DFT results

With r²SCAN+rVV10, we obtain for CO adsorbed on α-cristobalite SiO2(101) with 4.9 NH2 per nm² (coverage 0.61 per nm², intact) (remark: the surface is metastable, as it has a lower form; at best metastable, as a reacted form is lower in r2SCAN+rVV10) a net Bader charge on the adsorbate of -0.01 e and a vacuum level shift on adsorption of 0.02 eV.
Calculations on the complex formed by interstitial fluorine and substitutional titanium on the hafnium site in baddeleyite-type hafnia (charge -2, spin 1/2, about C1 symmetry, nucleus: Hf with 7 O at 2.04 to 2.25 Å, 3.47 Å from the atom with the most spin) with PBEsol on HSE06 geometries yield a net spin on the atom (in its Voronoi cell) of 0.007 electrons.
Calculations on layered hexagonal AlN co-doped with 16.7 cat% Mg and 16.7 cat% Ti, held flat (epitaxial constraint: wurtzite-phase (0001), biaxial strain +2%, single quasirandom configuration, Al32Mg8Ti8N48) with HSE06 on r²SCAN+rVV10 geometries (remark: not checked against measurements) yield a highest filled level relative to the wurtzite film's (aligned at the anions) of 0.68 eV and a lowest empty level relative to the wurtzite film's (aligned at the anions) of -0.56 eV.
With r²SCAN ΔSCF on HSE06 geometries, we obtain for an O atom (bonded to 1 Ga at 1.74 Å and 1 Zn at 1.81 Å with an angle of 123°; 4.0 Å from the defect's centre; 0.8 Å into the amorphous InGa3Zn2O8 from the interface) at N on O's site with added H (charge +6; 1.6 Å into the amorphous InGa3Zn2O8 from the interface) in a stack of amorphous Al2O3 on an amorphous InGa3Zn2O8 substrate (remark: atoms' shifts narrowly missed their lab check; one small model of the interface; includes a wider rearrangement of the stack; an unsure alignment) a core-level O 1s binding-energy shift (relative to the mean line inside the amorphous InGa3Zn2O8 without the defect) of -0.03 eV.
With rev-vdW-DF2//r²SCAN+rVV10, we obtain for the etch step (*N)SiCl3 + HCl(g) + H2O(g) → *NH + H2O(g) + SiCl4(g) (HCl breaking the last Si-N back bond, with H2O as the proton's relay; once the site has reacted with 2 HCl) on β-Si3N4(0001) slab covered with 6.0 Cl/nm² and 6.0 NH/nm² (1.50 nm² slab model) (remark: r2SCAN+rVV10 missed its lab check on barriers; includes the strain of a crowded layer) an activation barrier (from the adsorbed state) of 1.38 eV, a transition-state energy (relative to the separated reactants) of 0.77 eV, a reverse barrier (from the adsorbed products) of 2.58 eV and an overall barrier (largest rise from any state to a later one, desorption included) of 1.38 eV.
With LAK on r²SCAN geometries, we obtain for an O atom (bonded to 3 In and 1 Ga; 3.09 Å from the defect) (the lower in coupling of 2 such) at interstitial H (charge +1; as a hydroxyl; nearest metals Ga at 2.4 Å, In at 2.6 Å, Ga at 2.7 Å, Ga at 3.1 Å and Ga at 3.2 Å) in non-crystalline In–Ga–Zn oxide with [In]:[Ga]:[Zn] = 3:2:1 (remark: such values missed their lab check; a learned potential made the glass; includes a lasting rearrangement of the glass) a quadrupole coupling C_Q of ¹⁷O of -0.96 MHz.
With HSE06 on r²SCAN geometries, we obtain for a Ga atom (bonded to 4 O; 3.72 Å from the defect) at interstitial H (charge +1; as a hydroxyl; nearest metals Ga at 2.4 Å, Zn at 2.4 Å, Ga at 2.7 Å, Ga at 2.7 Å and Zn at 2.9 Å) in a-GaZnO (Ga:Zn = 1:1) (remark: such values missed their lab check; a learned potential made the glass; includes a lasting rearrangement of the glass) a quadrupole coupling C_Q of ⁷¹Ga of -12.7 MHz.
With r²SCAN, we obtain for H at an interstitial site in amorphous In-Y oxide (In:Y = 5:1 at. ratio) (charge state -1, H–In bond lengths 1.81, 2.29 and 2.31 Å, nearest H–O distance 2.39 Å) (remark: a learned potential made the glass; this method's wavenumbers just missed their lab check) a highest harmonic wavenumber of H of 1522 cm-1 and a Bader charge of H of -0.45 e.
Calculations on a Zn atom (bonded to 4 O; 3.78 Å from the defect) at an O vacancy holding two H (charge +2; as one H on metal and a hydroxyl; the missing O was bonded to 2 In and 2 Zn; nearest metals Zn at 1.9 Å, Zn at 1.9 Å, In at 2.6 Å, In at 2.9 Å and Zn at 3.3 Å) in a-InZnO (In:Zn = 1:5) with LAK on r²SCAN geometries (remark: such values missed their lab check; a learned potential made the glass) yield a quadrupole coupling C_Q of ⁶⁷Zn of 14.7 MHz.
With HSE06 ΔSCF, we obtain for an O atom (bonded to 2 Si at 1.60 to 1.64 Å with an angle of 145°; 3.2 Å from the defect's centre; 0.8 Å into the amorphous SiO2 from the interface) at a Si dangling bond (backed by two Si and one Ge, a model of the Pb1 centre) (charge -1; 0.7 Å into the Si0.5Ge0.5 from the interface) in a stack of SiO2/Si0.5Ge0.5(001) system with the in-plane lattice parameter fixed to that of Si (remark: atoms' shifts narrowly missed their lab check; one small model of the interface; the alloy is an ordered stand-in) a core-level O 1s binding-energy shift (relative to the mean line inside the amorphous SiO2 without the defect) of -1.37 eV.
With r²SCAN, we obtain for decohesion at a (111) layer of phosphorus atoms substituting for rhodium in rhodium metal (Fm-3m, no. 225) (P areal density 4.0 nm⁻², i.e. 1 per 4 in-plane primitive cells, uncharged cell, interlayer spacing 2.19 Å at the cut) a rigid separation energy (rigidly separated, far apart) of 3.912 J/m².
With r²SCAN, we obtain for the complex formed by a missing silicon atom and substitutional aluminum on the silicon site in 4H-silicon carbide (Si(h) and Si(k) sites, total magnetization 2 μ_B (q = -1) and 3 μ_B (q = -2)) (remark: the same atoms are lower as another defect; the spin is unsure; may be a broken-symmetry spin state; the pair isn't bound at some charges; such values missed their lab check) a relaxation energy (charge -1, from the geometry of charge -2) of 0.21 eV, a Huang Rhys factor (charge -1, from the geometry of charge -2) of 3.0, an effective phonon energy (charge -1, along the -1/-2 configuration coordinate) of 55 meV, a relaxation energy (charge -2, from the geometry of charge -1) of 0.22 eV, a Huang Rhys factor (charge -2, from the geometry of charge -1) of 3.0 and an effective phonon energy (charge -2, along the -1/-2 configuration coordinate) of 56 meV.